{"formula": "CuTi2Sb3", "sg": "P-4m2, tetragonal", "case": "strained +3.6% in shear between [100] and [001]", "xc": "mBEEF", "DOS near EF (about ±0.2 eV) [states/eV per atom]": 0.724}
{"formula": "Cd4Mg3S6Se", "sg": "R3m, rhombohedral", "xc": "GGA-PBEsol", "harmonic average of the effective mass of holes over crystal directions [m_0]": 0.446}
{"formula": "Ti6Ga2C", "sg": "Fm-3m", "xc": "GGA-PBEsol", "total magnetic moment per atom [μB per atom]": 0.2}
{"formula": "Ni3PtCu4", "sg": "P2/m", "xc": "optPBE-vdW", "DOS near EF (about ±0.2 eV) [states/eV per atom]": 0.913, "spin polarization near EF [%]": -10.37, "maximum spin magnetic moment on a single atom [μ_B]": 0.115}